DFT results

1. tetragonal AcPSe (I4mm, No. 107): r2SCAN+rVV10 electron density of states mass 4.0 m_e, effective density of conduction states at 300 K 2e+20 per cm³, distance to the next conduction band 0.15 eV, hole mass 2.4 m_e, hole density of states mass 3.6 m_e, effective density of valence states at 300 K 1.7e+20 per cm³
2. hexagonal YAuGa (P-6m2, No. 187): DFT-r2SCAN states at the Fermi level 0.30 per eV per atom
3. rhombohedral Ni3Pt4 (R3, No. 146): r2SCAN+SOC magnetic anisotropy constant 3.48 MJ/m³, magnetic anisotropy energy 0.69 meV per magnetic atom, magnetic anisotropy field 17 T, magnetic hardness parameter 4.10, bound on the energy product 52 kJ/m³, spin magnetisation 0.51 T
4. rhombohedral K2LaNb6Cl18 (R-3, No. 148): DFT-r2SCAN quadrupole coupling size (La) 0.430 MHz, highest NQR line (La) 0.092 MHz, field gradient Vzz (Nb) -6.58 ×10²¹ V/m², field gradient's asymmetry (Nb) 0.36, quadrupole coupling size (Nb) 50.9 MHz, highest NQR line (Nb) 8.40 MHz